Computed values

Calculations on the gas-phase dissociation Hf(vinyl)(OMe)3⁺ → Hf(OMe)3 + C2H3⁺ with ωB97M-V//ωB97X-D3(BJ) (remark: not checked against measurements) yield a ΔE of dissociation at 0 K of 4.02 eV.